When tetragonal RuLaAsN (P4/nmm, tetragonal) is calculated with r²SCAN (remark: metallic, and in good metals electrons carry most of the heat), the B/G is 1.96, the compressional wave velocity is 5.74 km/s, the transverse elastic wave velocity vt is 3.16 km/s, the average acoustic velocity is 3.53 km/s, the Debye temperature is 406 K and the glass limit of κ_lat is 1.0 W/m·K. When CaZn11Ge (C2/m) is calculated with r²SCAN (remark: metallic, and in good metals electrons carry most of the heat), the B/G is 1.80, the compressional wave velocity is 4.42 km/s, the transverse elastic wave velocity vt is 2.50 km/s, the average acoustic velocity is 2.78 km/s, the Debye temperature is 329 K and the glass limit of κ_lat is 0.83 W/m·K. When tetragonal ZnRh5Ca2P2 (P4/mbm, tetragonal) is calculated with r²SCAN (remark: metallic, and in good metals electrons carry most of the heat), the B/G is 2.30, the compressional wave velocity is 5.33 km/s, the transverse elastic wave velocity vt is 2.80 km/s, the average acoustic velocity is 3.13 km/s, the Debye temperature is 373 K and the glass limit of κ_lat is 0.97 W/m·K. We ran r²SCAN on monoclinic SnGa2Ag2 (C2/m, monoclinic) (remark: metallic, and in good metals electrons carry most of the heat) and found that its B/G is 4.13, its compressional wave velocity is 3.29 km/s, its transverse elastic wave velocity vt is 1.41 km/s, its average acoustic velocity is 1.59 km/s, its Debye temperature is 176 K and its glass limit of κ_lat is 0.47 W/m·K. We ran r²SCAN on tetragonal In3AgBa4 (P4/mmm, tetragonal) (remark: metallic, and in good metals electrons carry most of the heat) and found that its B/G is 1.63, its compressional wave velocity is 2.76 km/s, its transverse elastic wave velocity vt is 1.60 km/s, its average acoustic velocity is 1.78 km/s, its Debye temperature is 158 K and its glass limit of κ_lat is 0.30 W/m·K. When orthorhombic Co6Mn5Ge (Immm, orthorhombic) is calculated with r²SCAN (remark: metallic, and in good metals electrons carry most of the heat), the B/G is 1.70, the compressional wave velocity is 6.61 km/s, the transverse elastic wave velocity vt is 3.79 km/s, the average acoustic velocity is 4.21 km/s, the Debye temperature is 556 K and the glass limit of κ_lat is 1.6 W/m·K. When monoclinic yttrium sulphate (Y2(SO4)3) (C2/c, monoclinic) is calculated with r²SCAN, the B/G is 1.97, the compressional wave velocity is 5.83 km/s, the transverse elastic wave velocity vt is 3.21 km/s, the average acoustic velocity is 3.57 km/s, the Debye temperature is 450 K and the glass limit of κ_lat is 1.2 W/m·K. When tetragonal Ga4InZn3Ba2 (P-4m2, tetragonal) is calculated with r²SCAN (remark: metallic, and in good metals electrons carry most of the heat), the B/G is 1.51, the compressional wave velocity is 3.94 km/s, the transverse elastic wave velocity vt is 2.34 km/s, the average acoustic velocity is 2.59 km/s, the Debye temperature is 272 K and the glass limit of κ_lat is 0.60 W/m·K. We ran r²SCAN on monoclinic ScLaGe2O7 (C2, monoclinic) and found that its B/G is 2.49, its compressional wave velocity is 6.24 km/s, its transverse elastic wave velocity vt is 3.19 km/s, its average acoustic velocity is 3.58 km/s, its Debye temperature is 445 K and its glass limit of κ_lat is 1.2 W/m·K. We ran r²SCAN on tetragonal AuScSb2 (P4/nmm, tetragonal) (remark: metallic, and in good metals electrons carry most of the heat) and found that its B/G is 3.95, its compressional wave velocity is 3.46 km/s, its transverse elastic wave velocity vt is 1.50 km/s, its average acoustic velocity is 1.70 km/s, its Debye temperature is 179 K and its glass limit of κ_lat is 0.45 W/m·K. When cubic CrCaBa2O6 (Fm-3m, cubic) is calculated with r²SCAN, the B/G is 1.95, the compressional wave velocity is 6.17 km/s, the transverse elastic wave velocity vt is 3.41 km/s, the average acoustic velocity is 3.80 km/s, the Debye temperature is 471 K and the glass limit of κ_lat is 1.3 W/m·K. We ran r²SCAN on rhombohedral Sc3C2 (R-3c, rhombohedral) (remark: metallic, and in good metals electrons carry most of the heat) and found that its B/G is 2.01, its compressional wave velocity is 7.94 km/s, its transverse elastic wave velocity vt is 4.34 km/s, its average acoustic velocity is 4.84 km/s, its Debye temperature is 581 K and its glass limit of κ_lat is 1.5 W/m·K.